At the r2SCAN+rVV10 level, Si0.52Al0.25Zr0.23O1.88 glass (remark: a learned potential made the glass) shows a mean Born effective charge (BEC) on aluminum atoms of 2.79 e, a mean Born effective charge (BEC) on oxygen atoms of -1.84 e, a mean Born effective charge (BEC) on silicon atoms of 3.33 e and a mean Born effective charge (BEC) on zirconium atoms of 4.42 e.
At the r2SCAN+rVV10 level, Sn0.52Ga0.29Mg0.19O1.67 glass (remark: a learned potential made the glass) shows a mean Born effective charge (BEC) on gallium atoms of 3.00 e, a mean Born effective charge (BEC) on magnesium atoms of 2.19 e, a mean Born effective charge (BEC) on oxygen atoms of -2.02 e and a mean Born effective charge (BEC) on tin atoms of 4.00 e.
According to r2SCAN+rVV10, Si0.65La0.35O1.82 glass (remark: a learned potential made the glass) has a mean Born effective charge (BEC) on lanthanum atoms of 3.96 e, a mean Born effective charge (BEC) on oxygen atoms of -1.92 e and a mean Born effective charge (BEC) on silicon atoms of 3.27 e.
According to r2SCAN+rVV10, Zr0.63Si0.23Ba0.14O1.86 glass (remark: a learned potential made the glass) has a mean Born effective charge (BEC) on barium atoms of 2.82 e, a mean Born effective charge (BEC) on oxygen atoms of -2.30 e, a mean Born effective charge (BEC) on silicon atoms of 3.50 e and a mean Born effective charge (BEC) on zirconium atoms of 4.85 e.